First-principles data

HSE06 ΔSCF on r2SCAN+rVV10 geometries gives a surface Hf atom (bonded to 6 O, and to C of the adsorbate; 1.6 Å below the adsorbate-free surface's top heavy atom) beside the adsorbed product of the step Ni(CO)4 → Ni(CO)3* + CO on monoclinic HfO$_2$($\bar{1}$11) hydroxylated to 2.3 bridged and 2.3 terminal OH groups/nm² (0.76 nm⁻² coverage) (remark: its lab check passed, but had no case like this; its calibration, in a metal, may not carry over; the product may have lower forms; less sure, as electrons probably drifted into a level that the hole pulls down; less sure for a transition metal in a compound) a Hf 4f7/2 binding energy (referenced to the vacuum level of the adsorbate-free surface, calibrated to one measured line) of 21.48 eV.